- CdZn2Te3 [P31m, trigonal]: Stillinger-Weber (force field) bulk modulus 51 GPa
- Sc5SbBi4 [Immm]: PET-OMAD-S (machine-learned potential) bulk modulus 62 GPa
- WRu2Ir [P4/mmm, tetragonal]: GGA-PBEsol bulk modulus 357 GPa
- Mg3ZnSi2O8 [P-3m1, trigonal]: rigid-ion Morse (force field) bulk modulus 113 GPa
- Ag2CdGeSe2Te2 [Fmm2, orthorhombic]: GGA-PBEsol bulk modulus 51 GPa
- Rh3NiAl4 [P4/mmm]: GGA-PBEsol bulk modulus 202 GPa
- CdSnS2 [P6_3mc, hexagonal]: rVV10 bulk modulus 37 GPa
- MgHgSnPbP4 [I-4, tetragonal]: GGA-PBEsol bulk modulus 59 GPa
- Na4BaBi2 [R-3m, rhombohedral]: GGA-PBEsol bulk modulus 22 GPa
- KNa2CdH5 [Immm, orthorhombic]: GGA-PBEsol bulk modulus 28 GPa
- SrPtAl2 [R-3m, rhombohedral]: GGA-PBEsol bulk modulus 66 GPa
- RbNaZn2P2 [P-3m1, trigonal]: PET-OMat-S (machine-learned potential) bulk modulus 39 GPa
- Mg4Cu3AgAl4 [P2/m, monoclinic]: GGA-PBEsol bulk modulus 87 GPa
- Ag8TeF6 [R-3, rhombohedral]: GGA-PBEsol bulk modulus 57 GPa
- GaBiSe [P2_1/m, monoclinic]: rVV10 bulk modulus 21 GPa
- BaVZnF6 [P312, trigonal]: MACE-MPA-0+D3(BJ) (machine-learned potential) bulk modulus 61 GPa
- BaCaMg [P4/nmm, tetragonal]: GGA-PBEsol bulk modulus 16 GPa
- K2AcScSe4 [P2/m, monoclinic]: MACE-MPA-0 (machine-learned potential) bulk modulus 33 GPa
- NiRu2 [P-3m1, trigonal]: GGA-PBEsol bulk modulus 290 GPa
- CGe3 [P-4m2, tetragonal]: GGA-PBEsol bulk modulus 101 GPa
- LiHgSBr [P3m1, trigonal]: PET-OMat-S (machine-learned potential) bulk modulus 31 GPa
- NbAgCoNi3 [R3m, rhombohedral]: GGA-PBEsol bulk modulus 227 GPa
- In2Ga5P7 [I-4m2, tetragonal]: PET-OMAD-S (machine-learned potential) bulk modulus 74 GPa
- TaMo [Fd-3m, cubic]: r²SCAN bulk modulus 238 GPa